Computed values

## α-cristobalite SiO<sub>2</sub>(101) surface with 4.9 single silanol groups per nm², ordered monolayer of the silanetriol C11H24O3Si (O-H* + R-Si(OH)3 → O-Si(OH)2R* + H2O, R = undec-10-enyl), 2.45 molecules per nm², 1 per cell
rev-vdW-DF2 results
remark: this kind of calculation missed its lab check; such changes were mostly too negative; the silanes aren't cross-linked
work function shift ΔΦ on coating (vacuum-level step, excluding band bending): 0.15 eV

## InGaZnO<sub>4</sub> (amorphous, quench rate = 3 K/ps), Ga atom (bonded to 4 O at 1.81 to 1.92 Å), defect-free, quenched sample 1
r2SCAN with semicore states results
remark: such values missed their lab check; a learned potential made the glass; the sign means little, as η is near 1
⁷¹Ga quadrupolar coupling constant C_Q: 15.1 MHz

## gas-phase dissociative electron attachment e⁻ + Mg(NMe2)(OH) → Mg(NMe2) + OH⁻
PBE0-D3(BJ)//ωB97X-D3(BJ) results
remark: not checked against measurements
E<sub>th</sub> (thermochemical, 0 K): 2.83 eV

## clean Ru(0001), reaction Ru(EtCp)2 → C14H17Ru* + H* (by C-H scission; Ru(EtCp)2 = bis(ethylcyclopentadienyl)ruthenium) at a full inhibitor layer of 3-hexyne (bound by hexyne → C6H9* + ½ H2; 3.2 per nm²), less one molecule per cell,, 1.57 nm² cell, gas at 10 Pa
transition-state theory on optB88-vdW//r2SCAN+rVV10 results
remark: not checked against measurements; assumes that the H is carried off; with estimated vibrations
log10(r<sub>net</sub> / s⁻¹) per site at 150 °C, competing reactions neglected: -1.3
log10(r<sub>net</sub> / s⁻¹) per site at 250 °C, competing reactions neglected: -1.4
log10(r<sub>net</sub> / s⁻¹) per site at 350 °C, competing reactions neglected: -1.4

## the gas-phase dissociation SiCl(OEt) → Si(OEt) + Cl
PBE0-D3(BJ)//ωB97X-D3(BJ) results
remark: not checked against measurements
bond dissociation energy at 0 K: 4.60 eV

## NH<sub>2</sub>/NH-terminated amorphous Si<sub>3</sub>N<sub>4</sub> (4.3 NH<sub>2</sub>/nm², 4.3 NH/nm²), reaction N-H* + SiMe(NMe2)3 → N-SiMe(NMe2)2* + HNMe2 (SiMe(NMe2)3 = tris(dimethylamino)(methyl)silane), 1.16 nm² cell
r2SCAN+rVV10 results
remark: not checked against measurements; its edge-sharing tetrahedra may be unusually reactive; one patch of a glass that a learned potential made; the slab has a lower form
energy of the adsorbed products relative to the separated reactants: -1.05 eV
energy of the separated products relative to the separated reactants: -0.58 eV
desorption energy of the gaseous by-product: 0.47 eV

## hydrogen interstitial (H_i) in a-In-Ga-Zn-O with In:Ga:Zn = 10:1:1, 177-atom sample no. 4
HSE06 (relaxed in HSE06) + transition-state theory with r2SCAN prefactors results
remark: a learned potential made the glass; the activation energy is too high, to judge by measurements
activation energy for defect diffusion (charge +1, 100–400 °C): 1.44 eV
log10 D<sub>0</sub> (cm²/s), q = +1, 100–400 °C: -2.1

## ZrSi2 in Cmcm, off-center Cu on Zr's site
RPBE + defect scattering theory results
remark: not checked against measurements
direction-averaged residual resistivity per atomic percent in the dilute limit: 37.0 μΩ cm per at.%

## gaseous TiBr3, name: titanium tribromide
ωB97M-V//ωB97X-D3(BJ) results
Ti 3d character of the vertically ionized orbital: 81 %
Ti 4s character of the vertically ionized orbital: 9 %
weight of the vertical-ionisation hole orbital outside the span of the occupied free-atom shells: 6 %
rms radius of the orbital vacated by ionization without geometry relaxation: 1.1 angstrom

## reaction Al(hfac)(CH3)* → Al(hfac)* + CH3* on Cu(111), hfac: hexafluoroacetylacetonate
r2SCAN+rVV10//rev-vdW-DF2 results
remark: this method puts whole depositions too far uphill
Δ<sub>r</sub>E for separately adsorbed species: 0.65 eV

## amorphous In-Ga-Zn oxide (In:Ga:Zn = 1:3:6), O atom (bonded to 4 Zn; 3.12 Å from the defect) at interstitial H (charge -1; as H on metal; nearest metals Zn at 1.6 Å, Zn at 1.7 Å, Ga at 2.3 Å, Zn at 2.9 Å and Zn at 3.0 Å)
r2SCAN meta-GGA results
remark: not checked against measurements; a learned potential made the glass; usually not the lowest form at this charge; without the cell's charged background, about 0.2 eV higher per unit of positive charge; with the core hole its sign may differ
O 1s binding energy shift in the initial-state approximation, relative to the O mean in the pristine film: -0.15 eV
change in the atom's initial-state O 1s binding energy on introducing the defect: 0.06 eV

## alpha-Al2O3 in R-3c, C on Al's site next to a vacancy of O, charge +3
r2SCAN meta-GGA results
remark: such values missed their lab check
initial-state ΔE<sub>B</sub>(O 1s) w.r.t. perfect crystal (one atom at r = 3.1 Å from defect center, higher-valued of 2 site types at this r): -0.64 eV
initial-state chemical shift of the oxygen 1s binding energy for one atom 3.6 Å from the centre of the defect, referenced to the perfect lattice: 1.51 eV
initial-state contribution to the O 1s XPS binding-energy shift from the pristine crystal, averaged over 2 atoms 4.3 Å from the defect centre: 1.57 eV
initial-state chemical shift of the oxygen 1s binding energy for one atom 4.5 Å from the centre of the defect, referenced to the perfect lattice: 1.57 eV

## solid C22H49N3Si3 (SMILES C[Si](C)(C)N(C(=NC1CCCCC1)N([Si](C)(C)C)[Si](C)(C)C)C1CCCCC1), molecular crystal, space group P-1, 2 formula units per primitive cell
rev-vdW-DF2 results
remark: this method missed its lab check on differences between like compounds; this functional's sublimation energies depend on the pseudopotentials
static energy of sublimation ΔE<sub>sub</sub>, phonons and molecular vibrations excluded: 142.7 kJ/mol
latent heat of sublimation at 298 K: 140.1 kJ/mol
intermolecular cohesive energy (molecules fixed in their crystal conformation): 149.2 kJ/mol
ΔE<sub>relax</sub> (isolated molecule, crystal geometry → optimized geometry): -6.6 kJ/mol

## gaseous FeMe, name: methyliron
r2SCAN-D4//ωB97X-D3(BJ) results
remark: not checked against measurements
first vertical ionization energy: 7.19 eV
adiabatic ionization energy: 7.17 eV
vertical first electron affinity: 0.76 eV
adiabatic EA: 0.81 eV
anion vertical electron detachment energy (VEDE): 0.89 eV

## amorphous Ga<sub>2</sub>O<sub>3</sub>, O atom (bonded to 3 Ga; 3.57 Å from the defect) at an O vacancy holding one H (charge -1; as H on metal; the missing O was bonded to 3 Ga; nearest metals Ga at 1.1 Å, Ga at 1.6 Å, Ga at 2.5 Å, Ga at 3.1 Å and Ga at 3.4 Å)
r2SCAN meta-GGA results
remark: not checked against measurements; a learned potential made the glass; metals trap two of the electrons, and in HSE06 such forms are almost never as stable as charge +1; without the cell's charged background, about 0.2 eV higher per unit of positive charge; with the core hole its sign may differ
O 1s binding energy shift in the initial-state approximation, relative to the O mean in the pristine film: 0.10 eV
change in the atom's initial-state O 1s binding energy on introducing the defect: 0.10 eV

## gaseous Al(OAc)2, name: bis(acetato)aluminium
ωB97M-V without VV10//ωB97X-D3(BJ) results
remark: not checked against measurements
isotropic static electronic polarizability: 13.8 Å3